Simulation summary

amorphous InGaZnO₄, O atom (bonded to 2 In and 1 Ga; 2.60 Å from the defect) at an O vacancy holding one H (charge -1; as H on metal; the missing O was bonded to 3 In and 1 Zn; nearest metals In at 2.1 Å, Zn at 2.3 Å, In at 2.5 Å, In at 2.8 Å and Ga at 3.0 Å) by DFT (r2SCAN) (remark: not checked against measurements; a learned potential made the glass; it may ionize in a larger cell; metals trap two of the electrons, and in HSE06 such forms are almost never as stable as charge +1; includes a lasting rearrangement of the glass; without the cell's charged background, about 0.2 eV higher per unit of positive charge; with the core hole its sign may differ) → initial-state O 1s core-level binding energy shift relative to the O average in the defect-free film -0.13 eV, initial-state O 1s core-level binding energy shift relative to the same atom in the defect-free structure 0.27 eV
amorphous In-Zn-O with In:Zn = 1:3, O atom (bonded to 2 In and 2 Zn; 3.64 Å from the defect) at an O vacancy (charge 0; the missing O was bonded to 1 In and 3 Zn; nearest metals Zn at 1.7 Å, In at 1.9 Å, Zn at 1.9 Å, Zn at 2.2 Å and Zn at 3.0 Å) by DFT (r2SCAN) (remark: not checked against measurements; a learned potential made the glass; it may ionize in a larger cell; with the core hole its sign may differ) → initial-state O 1s core-level binding energy shift relative to the O average in the defect-free film -0.01 eV, initial-state O 1s core-level binding energy shift relative to the same atom in the defect-free structure -0.19 eV